Calculated properties

[ωB97M-V//ωB97X-D3(BJ)] gas-phase dissociative ionization e⁻ + c-C4F6 → C4F5 (SMILES F[C]1C(F)=C(F)C1(F)F) + F⁺ + 2 e⁻, parent molecule: hexafluorocyclobutene: 0 K thermochemical limit for the reaction = 22.44 eV
[PBE0-D3(BJ)//ωB97X-D3(BJ)] gas-phase dissociative ionization e⁻ + IrMe(CO)4 → IrMe(CO)3 + CO⁺ + 2 e⁻ (remark: not checked against measurements): 0 K thermochemical limit for the reaction = 15.02 eV